r2SCAN meta-GGA gives the (110) facet of ordered RbCl0.5Br0.5 in P4/mmm, tetragonal (film 8.7 angstroms in thickness) (remark: doubtful: it includes the strain energy of another functional's geometry) a surface energy of 0.20 J/m².
PET-OMat-S+D3(BJ) (machine-learned potential) gives the (010) facet of O1 S1 Zn2 in Cm, monoclinic (film 10.4 angstroms in thickness) a surface energy of 0.72 J/m².
DFT (PBEsol) gives the (010) facet of ordered In0.25Ga0.75As in Cm, monoclinic (film 4.1 angstroms in thickness) (remark: doubtful: it includes the strain energy of another functional's geometry) a surface energy of 0.49 J/m².
MEAM (force field) gives the (0001) surface of CoNi2 in P-3m1 (12.0 Å film) a surface energy of 1.58 J/m².
r2SCAN meta-GGA predicts that the (001) facet of ordered Ge0.5Si0.5O2 in P2/c, monoclinic (film 4.7 angstroms in thickness) (remark: doubtful: it includes the strain energy of another functional's geometry) has a surface energy of 0.77 J/m².
MACE-MPA-0+D3(BJ) (machine-learned potential) gives the (11-20) facet of Cd1 Hg1 S1 Se1 in R3m, rhombohedral (film 8.5 angstroms in thickness) a surface energy of 0.37 J/m².
WC gives the (0001) surface of InCu3O2 in R-3m (6.5 Å film) a surface energy of 0.16 J/m².
DFT (PBE) predicts that the (111) facet of Mg2 Si1 in Fm-3m, cubic (film 11.0 angstroms in thickness) (remark: doubtful: it includes the strain energy of another functional's geometry) has a surface energy of 0.61 J/m².
PET-MAD-S 1.6 (machine-learned potential) gives the (100) surface of AgAl4 in C2/m (4.1 Å film) a surface energy of 1.02 J/m².
DFT (PBEsol) gives the (110) surface of InGaSe2 in P4/mmm (11.3 Å film) a surface energy of 0.29 J/m².
PET-OMat-S (machine-learned potential) gives the (100) surface of Co2NiSi6 in I4/mmm (5.7 Å film) a surface energy of 1.58 J/m².
LDA+U gives the (110) surface of zinc-blende ZnSe in F-43m (8.1 Å film) (remark: doubtful: it includes the strain energy of another functional's geometry) a surface energy of 0.53 J/m². Experimentally, the (110) surface of ZnSe (F-43m) has a surface energy of 0.6 J/m² ((110) face, fracture energy, fracture experiments).
DFT (PBE) gives the (100) facet of O3 Te1 in Pnma, orthorhombic (film 5.3 angstroms in thickness) a surface energy of 1.13 J/m².
DFT (PBEsol) gives the (11-20) facet of C1 Ta1 in P6_3mc, hexagonal (film 3.4 angstroms in thickness) (remark: doubtful: it includes the strain energy of another functional's geometry) a surface energy of 2.49 J/m². As measured, C1 Ta1 (phase not stated) has a mean surface energy of 1.29 J/m² (1373 K).
DFT (PBEsol) gives the (10-10) facet of C2 Nb1 Si1 in P6_3mc, hexagonal (film 5.5 angstroms in thickness) (remark: doubtful: it includes the strain energy of another functional's geometry) a surface energy of 1.88 J/m².
MEAM (force field) gives the (001) surface of NiCu4 in C2/m (5.4 Å film) a surface energy of 1.42 J/m².